hybrid DFT (HSE06) run on MoRu2Al, slab model of the (110) surface, approximately 8 Å thick, with Pt on the outermost Ru sites finished: workfunction = 4.78 eV
DFT-PBEsol run on V8Mo4Cr (#12), (100) surface, 8.5 Å slab finished: workfunction = 3.92 eV